Simulation summary

transition-state theory on rev-vdW-DF2//r2SCAN+rVV10 run on otherwise clean Si(001)-2×1 with a top layer of Ge, reaction AsH* → As* + H* (decomposition of an adsorbed fragment; the group's H moves to a surface Ge atom that is bonded to its site) bridging neighbouring atoms of two dimers in one row (Ge and Ge), 2.36 nm² supercell (remark: r2SCAN+rVV10 missed its lab check on barriers) finished: common logarithm of the barrier-crossing rate coefficient in s⁻¹ at 400 °C = 6.0, common logarithm of the barrier-crossing rate coefficient in s⁻¹ at 600 °C = 7.6, common logarithm of the barrier-crossing rate coefficient in s⁻¹ at 800 °C = 8.5, common logarithm of the barrier-crossing rate coefficient in s⁻¹ at 1000 °C = 9.2
r²SCAN run on wurtzite gallium(III) nitride, complex of a S-for-N substitution and a missing N atom, defect charge +1, C1 point symmetry finished: average distance between the defect S atom and 4 neighboring Ga atoms = 2.280 Å, net integrated spin magnetization = 1 μ_B
r²SCAN run on 4H-silicon carbide, complex of a C-on-Si antisite defect and a vanadium-for-Si substitution, 4H polytype, charge -1, C1 symmetry, local vibrational mode: the highest of 5 found about its light atoms, mostly of atoms other than the defect's C, in a phonon gap (remark: the defect has a further local mode, which wasn't calculated) finished: modal kinetic energy fraction (one C at 1.67 Å from the defect C) = 0.15, fractional contribution to the mode kinetic energy from a C atom in the neighbourhood of the defect = 0.13, modal kinetic energy fraction (one C at 1.69 Å from the defect C) = 0.12, modal kinetic energy fraction (one C at 1.70 Å from the defect C) = 0.03, fraction of the mode's kinetic energy localized on the defect's C atom = 0.02, modal kinetic energy fraction (one C at 1.61 Å from the defect C) = 0.02
HSE run on c-silicon, Nb substitutional finished: Nb displacement from the ideal lattice site, charge state 0 = 0.27 Å
HSE06 on r2SCAN+rVV10 geometries run on an α-In2Se3-type monolayer of AlGaSeTe2 (Te-Al-Se-Ga-Te from the bottom), the polar form is the one with its fourfold metal below, in a form with sixfold metals and the middle anion centred (AbCaB), on the polar form's lattice (remark: not checked against measurements; the polar form is unstable) finished: energy relative to the polar form = 584.30 meV per 5-atom cell
HSE06 on r2SCAN geometries run on a-InGaZnO (In:Ga:Zn = 1:3:2), Ga atom (bonded to 4 O; 2.50 Å from the defect) at interstitial H (charge -1; as H on metal; nearest metals Ga at 1.8 Å, In at 2.1 Å, Ga at 2.5 Å, Zn at 2.6 Å and Ga at 2.6 Å) (remark: such values missed their lab check; a learned potential made the glass; usually not the lowest form at this charge; the sign means little, as η is near 1) finished: ⁷¹Ga C_Q = -14.9 MHz
HSE run on monoclinic zirconium dioxide (P21/c), complex of a F-for-O substitution and a Sc-for-Zr substitution, charge +1, spin 1/2, on the O site with 3 Zr at a mean 2.09 Å, about C1 symmetry, nucleus: F with 2 Zr at 2.18 to 2.29 Å and 1 Sc at 2.19 Å, part of the defect, 2.79 Å from the atom with the most spin (remark: in a test radical the isotropic part was over 25% off the all-electron value) finished: ¹⁹F principal hyperfine coupling constant (smallest in magnitude) = -0.69 MHz, ¹⁹F principal hyperfine coupling constant (intermediate in magnitude) = -1.25 MHz, ¹⁹F hyperfine A-tensor eigenvalue with the largest absolute value = 43.4 MHz, core spin-polarization component of the ¹⁹F isotropic HFCC = -8.62 MHz
HSE run on silicon vacancy (V_Si) near the interface of SiO2 with (001)-oriented Si0.75Ge0.25 coherently strained to silicon, d = 5.0 Å from interface 1 into Si0.75Ge0.25, Ge_1Si_3 coordination, Fermi level at the Si0.75Ge0.25 valence-band maximum, Si reference (remark: one site in one model; a nearby site is lower; a lower state of another sort isn't counted; not converged with the cell's size; not checked against measurements) finished: E_form(q = 0) = 3.52 eV
LC-ωPBE-D3(BJ)/SMD//B3LYP-D4 run on aqueous oxidation of the Si-P bond of SiH2(OH)-PH2 (a cluster model of phosphorus-doped silicon) by H2O2, 3 further explicit waters, etchant at 1 mol/L, a second alternative to the lowest path found, multistep oxidation (remark: this method missed its lab check) finished: activation free energy at 25 °C (largest rise from the reactants or any earlier minimum) = 145.9 kJ mol⁻¹
PBE0-D3(BJ)/SMD//B3LYP-D4 with 12 explicit outer waters run on deprotonation of [MoO2(C2H3O2)(C2H4O2)(OH)(H2O)] in water to give [MoO3(C2H3O2)(C2H4O2)]⁻, H2O and H⁺, ligand, in any protonation state: acetate (remark: the same calculation in ωB97M-V/SMD missed its lab check; the method's mean absolute error on like measurements is 2.2 log units) finished: −log₁₀ Ka (T = 25 °C) = -0.4
rev-vdW-DF2 run on SiH4 adsorbed on the mixed cobalt/silicon-terminated (100) face of CoSi already covered with 3.4 CO species per square nanometer, surface cell area 1.17 nm² (remark: it may split as it lands) finished: shortest Si-Co distance (adsorbate Si, surface Co) = 2.23 Å, shortest bond from adsorbate Si to surface Si = 2.53 Å, shortest H-Co distance (adsorbate H, surface Co) = 1.52 Å, shortest H-Si distance (adsorbate H, surface Si) = 1.78 Å, longest Si-H bond length in the adsorbate = 1.81 Å
r²SCAN run on wurtzite-type GaN with zinc substituted on 37.5% and molybdenum on 12.5% of the cation sites, cell and ions relaxed to zero stress, single Ga24Zn18Mo6N48 SQS cell (remark: not checked against measurements) finished: unit-cell edge length a = 3.243 Å, c-axis lattice constant = 5.247 Å
HSE run on O-site C with added H close to the a-HfO2/a-InGa3Zn2O8 interface, 6.8 Å from interface 2 on the amorphous InGa3Zn2O8 side (remark: one site in one model; shallow levels aren't counted; the passivant doesn't stay bonded at the defect; includes a wider rearrangement of the stack) finished: q(EF = E_VBM), a-InGa3Zn2O8 = 7 e, most stable charge state when EF lies at the CBM of a-InGa3Zn2O8 = -1 e
r2SCAN+rVV10 run on initially bare hexagonal La2O3(0001), after adsorbing 11.6 HCl per nm², 1.20 nm² cell (remark: a rebuilt layer, which a real surface needn't reach; from a provisional projection) finished: ICOHP before modification, averaged over the intact back bonds between O and lifted surface La bound to 4 added Cl = -4.27 eV, ⟨ICOHP⟩ of intact La–O back bonds after modification (lifted surface La carrying 4 added Cl) = -3.32 eV
ωB97M-V/SMD//B3LYP-D4 run on Zr-O bond breaking by H2O in the water-solvated Zr(OH)3-OZr(OH)3 cluster model of ZrO2, hydrolysis in pure H₂O, 2 explicit waters in addition to the reactants (remark: this method missed its lab check; rough, as its top isn't a saddle; the metal has fewer neighbors than in many solids, so may react far more easily than its film; the metal may hold too few waters; ωB97M-V's barriers on metals are below measured ones; forms with a further bridge, which can be much lower, were left out) finished: gas-phase ΔEel part of the activation Gibbs energy at 25 °C = 51.4 kJ mol⁻¹, continuum solvation term of the activation Gibbs energy ΔG‡ at 25 °C = -3.4 kJ mol⁻¹, ΔZPE term of the free-energy barrier ΔG‡ at 25 °C = 0.8 kJ mol⁻¹, thermal enthalpy part of the Gibbs energy barrier at 25 °C = -2.3 kJ mol⁻¹, entropic barrier −TΔS‡ at 25 °C = 4.2 kJ mol⁻¹
HSE06 on r2SCAN geometries run on Mn-substituted SiGe (F-43m, 3.12% Mn occupancy on the Si site, 7.3×10²⁰ cm⁻³), non-SOC calculation, ordered alloy host at its undoped r2SCAN lattice constants, periodic neutral impurity array (remark: not checked against measurements; the valence band edge is ill-defined) finished: first moment of the lowest minority-spin Mn d conduction-band level above the VBM = 2.33 eV, minimum energy of the lowest spin-minority Mn d level in the CB, measured from the valence band maximum = 2.27 eV, upper band edge of the lowest minority-channel Mn d state in the conduction band relative to the VBM = 2.42 eV, electron filling of the lowest spin-minority Mn d-derived level in the conduction band = 0.0 %, localization on Mn of the lowest minority-spin Mn d level in the CB = 32 %
transition-state theory on PBEsol run on a single Co adatom on Ti(0001) under 1.5% of biaxial tension (remark: not checked against measurements; the adatom is metastable, as it's lower once it enters or rearranges the surface; functionals disagree on its spin) finished: surface-diffusion hop rate per path, lowest-barrier direction, 25 °C = 8.4e+07 s⁻¹, surface-diffusion hop rate per path, lowest-barrier direction, 100 °C = 7e+08 s⁻¹, surface-diffusion hop rate per path, lowest-barrier direction, 250 °C = 7.8e+09 s⁻¹, surface-diffusion hop rate per path, lowest-barrier direction, 400 °C = 3e+10 s⁻¹
HSE06-D3//r2SCAN+rVV10 run on acetic acid adsorbed on AlN(0001), with three F for every four top Al atoms, not dissociated, surface concentration 1.00E14 cm-2 (remark: not checked against measurements; the slab has an unscreened polarization field; a bond of the surface opens) finished: electronic adsorption energy ΔE_ads, exothermic negative = -3.06 eV
PBE0-D3(BJ)//ωB97X-D3(BJ) run on gas-phase oxidative addition MoHCp(CO)2 + CH4 → MoH2(CH3)Cp(CO)2 (remark: the same calculation in ωB97M-V missed its lab check on activation energies) finished: ΔH‡ (298 K, singlet path, vs. separated reactants) = -0.7 kJ mol⁻¹
r²SCAN run on amorphous Ga-Zn oxide (Ga:Zn = 1:1), O atom (bonded to 1 Ga and 3 Zn; 3.10 Å from the defect) at an O vacancy (charge 0; the missing O was bonded to 2 Ga and 1 Zn; nearest metals Ga at 1.5 Å, Ga at 1.6 Å, Zn at 2.3 Å, Zn at 3.3 Å and Ga at 3.6 Å) (remark: such values missed their lab check; a learned potential made the glass) finished: C_Q (e²qQ/h) of ¹⁷O = -2.11 MHz, EFG asymmetry parameter η = 0.60
B3LYP-D4/C-PCM with no outer waters run on [Cd(CH2N5)(OH)(H2O)4] in aqueous solution, distorted octahedral, singlet, ligand bound by 1 ring N; ligand, in any protonation state: 5-aminotetrazolate finished: harmonic frequency of the highest-energy normal mode = 3836 cm⁻¹
PBE0-D3(BJ)/SMD//B3LYP-D4 run on aqueous cleavage of the Si-O bond of Si(OH)-O at a corner of the cube Si8O12, whose other corners bear H (a cluster model of SiO2) by water (helped by H3PO4), 3 added explicit waters, c(etchant) = 1 mol/L, along the associative path (remark: this method missed its lab check) finished: activation free energy at 25 °C (largest rise from the reactants or any earlier minimum) = 92.1 kJ mol⁻¹, lg(k/s⁻¹) per bond from Eyring theory at 25 °C and c(etchant) = 1 mol/L = -3.3
harmonic transition-state theory on optB88-vdW//rev-vdW-DF2 run on reaction Al(acac)(CH3)* → Al(acac)* + CH3* on Al/Ru-terminated RuAl(110), acac: acetylacetonate (remark: the same calculation in rev-vdW-DF2 missed its lab check on barriers) finished: 200 °C forward rate constant, log10(k/s⁻¹) = 9.5, 300 °C forward rate constant, log10(k/s⁻¹) = 10.5, 400 °C forward rate constant, log10(k/s⁻¹) = 11.2, log10(k_rev/s⁻¹) at 300 °C, per site at unit coverages = 12.6
ωB97X-D3(BJ) run on gas-phase oxidative addition of N2H4 to RhH(PF3)3 to form RhH(NH2)2(PF3)3 (remark: a species has a lower, rearranged form; a species is a high-lying quintet, not what would really form) finished: Hirshfeld (stockholder) charge of rhodium in the product = 0.14 e